We ran HSE06 ΔSCF on r2SCAN geometries on an O atom (of a hydroxyl; neighbours Zn at 2.12 Å (which has 3 O), In at 2.18 Å (5 O), In at 2.32 Å (5 O); H at 0.967 Å; 0.97 Å from the defect) at interstitial H (charge -1; as a hydroxyl; nearest metals In at 2.5 Å, Zn at 2.6 Å, In at 2.8 Å, Zn at 2.8 Å and Zn at 2.8 Å) in amorphous InGaZnO4 of low density (4.75 g/cm³) (remark: a learned potential made the glass; metals trap two of the electrons, and in HSE06 such forms are almost never as stable as charge +1; includes a lasting rearrangement of the glass; without the cell's charged background, about 0.2 eV higher per unit of positive charge) and found that its oxygen 1s core-level binding energy minus its mean value in the film without defects is 1.47 eV.
When the tin–lithium complex (Sn_Si–Li_i) in α-quartz SiO2 [#154] (charge +1, atom: O with 1 Si at 1.63 Å, 1 Li at 1.96 Å and 1 Sn at 1.96 Å, 2.0 Å from the defect) is calculated with r2SCAN ΔSCF (remark: such values missed their lab check), the O 1s core-level shift relative to the perfect crystal is 0.74 eV, the initial-state term of ΔEB(O 1s) (defective minus perfect crystal) is 1.34 eV and the final-state term of the O 1s CLS (referenced to the defect-free bulk) is -0.60 eV.